BiLiO₃ in Pccn by r²SCAN0 → formation energy -1.3 eV/atom